First-principles data

Q: What does PET-OMAD-S (machine-learned potential) give for Pb$_{2}$Hg$_{3}$CdSi$_{2}$P$_{8}$ [C2]?
A: The lowest zone-centre optic mode frequency (negative when imaginary) is 31.74 cm-1.